aniline adsorbed on β-Si3N4(0001) with 6.0 Si-H and 6.0 NH per nm², coverage 0.67 per nm², intact | r2SCAN+rVV10 | Bader charge on the adsorbate (net, positive for electron loss): 0.04 e | vacuum level shift upon adsorption: -0.25 eV
hexagonal NNb in P-6m2, K in solid solution, Δμ<sub>i</sub> ≤ 0 and vacancy E<sub>f</sub> ≥ 0 as the only bounds on the rich limits, no limits from other compounds | optB86b-vdW on r2SCAN geometries (remark: the same calculation in r2SCAN missed its lab check; a structure wasn't relaxed in its final electronic state; this route is in doubt) | Q (V_Nb mechanism, equilibrium, Nb-rich, from the most stable site): 5.99 eV | equilibrium E<sub>a</sub> for Nb-vacancy-assisted diffusion from the ground-state site, N-rich: 3.32 eV
borosilicate glass with four B to 15 Si (modelled as Si30B8O72), one HF molecule, at one cell's bottleneck, in a ring of 6 Si, 2 B and 8 O atoms, centred 2.03 Å from the nearest atom of the undisturbed glass, closest contact H to O 1.54 Å | r2SCAN+rVV10 (remark: not checked against measurements; the glass is a bond-switching model) | E<sub>TS</sub> − E<sub>gas</sub> for permeation (TS: highest point of the easiest path through the glass, gas: free-gas reference state): 0.09 eV | percolation barrier for diffusion through the glass, measured from the deepest site: 0.65 eV | permeation-barrier zero-point correction ΔE<sub>ZPE</sub>: 0.09 eV
interstitial O near the interface of amorphous HfO2 on amorphous SiO2, 5.0 Å into the amorphous SiO2 from interface 1, bonded to 1 O + 1 Si at charge 0, bonded to 2 Si at charge -2 | hybrid DFT (HSE06) (remark: one site in one model; a metastable level; this method missed its lab check) | -1/-2 CTL referenced to the VBM of amorphous SiO<sub>2</sub>: 4.27 eV | thermodynamic transition level (-1/-2), energy below the conduction band minimum of amorphous SiO<sub>2</sub>: 3.20 eV
cubic O<sub>3</sub>Y<sub>2</sub>, O-Hf pair (O<sub>i</sub>–Hf<sub>Y</sub>), charge -2, C1 symmetry, local vibrational mode: the 3rd highest of 3, mostly of atoms other than the defect's O | DFT (r2SCAN) (remark: its lab check passed, but had no case like this; may lie within the host's longitudinal optical band) | harmonic vibrational frequency: 628 cm-1 | harmonic frequency ω with the defect oxygen atom labeled as ¹⁸O instead of ¹⁶O: 628 cm-1
reaction Al(N(CH3)2)(MeCp)* → Al(N(CH3)2)* + (MeCp)* on Al-terminated D023-ZrAl3(110) | rev-vdW-DF2 (remark: this method missed its lab check) | E<sub>TS</sub> − E<sub>IS</sub>, with the adsorbed reactant as initial state: 0.61 eV
initially bare TiN(100), after adding 8.4 O per nm², one impact of a neutral 25 eV Ar atom, θ<sub>i</sub> = 0°, b = 1.91 Å from O at +0.2 Å and 0.89 Å from N at −2.0 Å relative to the top, T<sub>slab</sub> = 0 K | r2SCAN molecular dynamics (remark: one trajectory, not a mean) | final kinetic energy E<sub>k</sub> of the atoms left behind after a 393 fs simulation: 3.94 eV | end-of-run PE gain (after 393 fs): 7.48 eV | energy extracted by the damping forces emulating the rest of the solid over the whole 393 fs run: 12.05 eV
the aqueous cleavage of the Si-Si bond of SiH2-Si on an edge of a ten-atom cage cut from silicon and capped with H, as on a (100) face (a cluster model of silicon) by HF2⁻, 3 further explicit waters, etchant at 1 mol/L, associative path | r2SCAN-D4/SMD//B3LYP-D4 (remark: this method missed its lab check; rough, as its top isn't a saddle; B3LYP-D4 and ωB97M-V disagree, so the saddle may be misplaced) | common logarithm of the transition-state theory (TST) rate per bond per second in 1 molar etchant at 25 °C: -3.7
SiMe3(NMe2) adsorbed on diamond(111), with one H on each top C atom, intact molecule, surface coverage 1.14 nm^-2 | r2SCAN+rVV10 | Bader charge on the adsorbate (net, positive for electron loss): -0.02 e | vacuum level shift upon adsorption: -0.17 eV
hydroxylated m-HfO<sub>2</sub>(-111) with 2.3 terminal and 2.3 bridging OH groups per nm², band of the twist of CH2 bonded to two C (mixed with the twist of CH2 bonded to C and Si; one mode per cell) at the reacting site after the step O-H* + Si(nPr)Cl3 → O-Si(nPr)Cl2* + HCl, 1.3 nm² per periodic cell | rev-vdW-DF2 (remark: not checked against measurements; the product may have lower forms) | integrated IR absorption intensity per cell, polarised along the surface normal: 0.1 km/mol
Ru(0001) (clean surface), N atom (bonded to H and 2 C, and to Ru of the surface) of intact adsorbed HNEtMe, at a coverage of 0.99/nm² | PBEsol ΔSCF on r2SCAN+rVV10 geometries (remark: its lab check passed, but had no case like this) | N 1s BE (vs. E<sub>F</sub>, one-point calibration to experiment): 399.76 eV
quartz-type GeO<sub>2</sub>, Si-Si pair (Si<sub>Ge</sub>–Si<sub>Ge</sub>), charge 0, C1 symmetry, local vibrational mode: the 13th highest of 16, in a phonon gap | DFT (r2SCAN) (remark: its lab check passed, but had no case like this) | isotopic shift of the harmonic frequency on replacing both ²⁸Si atoms of the defect with ³⁰Si: -1.9 cm-1
the aqueous oxidation of the Si-Si bond of Si(OH)3-Si(GeH3)3 (a cluster model of SiGe) by peracetic acid, 3 further explicit waters, etchant at 1 mol/L, multistep oxidation | ωB97M-V/SMD//B3LYP-D4 (remark: this method missed its lab check) | ΔE‡_elec(gas) contribution to ΔG‡ (25 °C): 22.8 kJ/mol | continuum solvation contribution to the Gibbs energy of activation at 25 °C: -15.8 kJ/mol | ZPE part of the Gibbs barrier (25 °C): 3.0 kJ/mol | thermal correction to ΔH‡ at 25 °C (ZPE not included): -2.7 kJ/mol | ΔG‡ − ΔH‡ at 25 °C (entropic term, −TΔS‡): 64.2 kJ/mol
hexagonal La2O3 in P-3m1, Y on La's site next to interstitial H, charge -1, Cs symmetry | HSE06 at r2SCAN's lattice | average H–O bond length (6 bonds of the defect H, 70-site supercell, single k-point): 2.568 Å
amorphous In-Ga-Zn oxide (In:Ga:Zn = 2:3:1), O atom (bonded to 1 In, 2 Ga and 1 Zn at 1.84 to 2.45 Å), defect-free, quenched sample 5 | HSE06 on r2SCAN geometries (remark: such values missed their lab check; a learned potential made the glass) | oxygen-17 quadrupolar coupling C_Q: 3.14 MHz
orthorhombic Si<sub>2</sub>Zr in Cmcm, vanadium diffusing interstitially, cell edges c, a, b in order of increasing length | PBEsol on r2SCAN geometries (remark: not checked against measurements) | E<sub>m</sub> in the (010) plane: 2.96 eV | upper bound on the barrier to 3D long-range migration, E<sub>m</sub>: 5.68 eV | highest saddle-point energy along the V diffusion path relative to bulk V: 3.95 eV
single Cu atom adsorbed on Fe(100) | transition-state theory on r2SCAN+rVV10 with RPBE's prefactor (remark: this method missed its lab check on barriers; the prefactor is assumed, and may be tenfold off) | adatom-surface atom exchange rate per path at 25 °C: 0.023 s⁻¹ | adatom-surface atom exchange rate per path at 100 °C: 15 s⁻¹ | adatom-surface atom exchange rate per path at 250 °C: 26000 s⁻¹ | adatom-surface atom exchange rate per path at 400 °C: 1.6e+06 s⁻¹
gaseous SiFBrI, name: bromofluoroiodosilyl radical | G0W0@ωB97X-D3(BJ)//ωB97X-D3(BJ) (remark: not checked against measurements) | E<sub>B</sub> of occupied level 13 (numbered from the HOMO, degenerate levels grouped): 24.9 eV | E<sub>B</sub> of occupied level 14 (numbered from the HOMO, degenerate levels grouped): 37.6 eV
rutile O<sub>2</sub>Sn, Cr substitutional on Sn, charge +2, spin 1, about C2v symmetry, nucleus: Cr with 6 O at 1.67 to 2.26 Å, part of the defect and with the most spin | r2SCAN on HSE06 geometries (remark: transition-metal guests' couplings missed their lab check; the orbital term is left out, and may be large; in a test radical the isotropic part was over 25% off the all-electron value) | ⁵³Cr dipolar hyperfine coupling A<sub>dip</sub> (A∥ = A<sub>iso</sub> + 2A_dip): 12.3 MHz
beta-Ga<sub>2</sub>O<sub>3</sub> in C2/m, O-Hf pair (O<sub>i</sub>–Hf<sub>Ga</sub>), charge 0, spin 1/2, on the Ga site with 6 O at a mean 2.00 Å, about C1 symmetry, nucleus: Hf with 7 O at 2.04 to 2.22 Å, part of the defect, 2.08 Å from the atom with the most spin | hybrid DFT (HSE06) (remark: this charge is never the stable one) | ∫(ρ↑ − ρ↓) dV over the atom's Voronoi cell: -0.013 electrons | s contribution to the site's PAW-sphere spin magnetisation: -0.001 electrons | PAW-sphere p spin population of the atom: -0.001 electrons | d-projected spin magnetization within the atom's PAW sphere: -0.012 electrons
the reaction SiH2Cl2* → SiH2Cl* + Cl* on Si-terminated NbSi2(10-12) precovered with 13.7 Si per nm², 1.53 nm² cell | optB88-vdW//rev-vdW-DF2 (remark: the same calculation in rev-vdW-DF2 missed its lab check on clean surfaces' barriers; the surface itself rearranges; the layer has a lower arrangement that the search missed) | activation barrier for the back reaction starting from separately adsorbed products: 1.75 eV
orthorhombic IrSi in Pnma, La substitutional on Si, Δμ<sub>i</sub> ≤ 0 and vacancy E<sub>f</sub> ≥ 0 as the only bounds on the rich limits, no limits from other compounds | DFT (r2SCAN) (remark: not checked against measurements; may not be converged with the cell's size) | La impurity formation energy in the Ir-rich limit, referenced to bulk La: 1.64 eV | La impurity formation energy in the Si-rich limit, referenced to bulk La: 3.10 eV
amorphous Ta<sub>2</sub>O<sub>5</sub> with a surface OH density of 4.7 nm⁻², N atom (in C8H26HfN4; bonded to 2 C and Hf; one of 2 alike) of reacted Hf(NMe2)4 (turned into C8H26HfN4 (with H2 from the slab, on O)), at a coverage of 0.79/nm² | PBEsol ΔSCF on r2SCAN+rVV10 geometries (remark: not checked against measurements; one small patch, and a learned potential made the glass; the surface is metastable, as it has a lower form; other products may be lower) | N 1s XPS chemical shift vs. N bonded to 2 C and one Hf in gaseous tetrakis(dimethylamido)hafnium: -0.28 eV
reaction Ni(CH2CHCH2)(Cp)* → Ni(CH2CHCH2)* + (Cp)* on Ni-terminated δ-Ni2Si(100) (axes b < a < c) precovered with 7.6 H per nm², slab cell with a surface area of 1.05 nm² | harmonic transition-state theory on r2SCAN+rVV10//rev-vdW-DF2 (remark: the same calculation in rev-vdW-DF2 missed its lab check on clean surfaces' barriers; the layer rearranges into a higher form than its reference, and a lower one may exist; an adsorbate's ring lies on the surface, and has nearly left its metal; may be too fast, as any rise to the separated fragments isn't counted) | log10 of the forward rate constant in s⁻¹ at 200 °C: 11.9 | log10 of the forward rate constant in s⁻¹ at 300 °C: 12.2 | log10 of the forward rate constant in s⁻¹ at 400 °C: 12.3